According to AM05, Ga3Al2P4As [R3m] (at the lattice parameters of In3Al2P4As) has an effective mass of electrons of 0.06 m_e.
According to optB88-vdW, VNbO5 [P4/nmm] ([100] axis strained by +1.5%, remaining dimensions unchanged) (remark: doubtful) has an effective mass of electrons of 1.47 m_e.
At the r²SCAN+rVV10 level, MgZnPbTiO6 [R3] (remark: doubtful) shows an effective mass of electrons of 0.51 m_e.
According to optB88-vdW, Ga2STe2 [Imm2] has an effective mass of electrons of 0.16 m_e.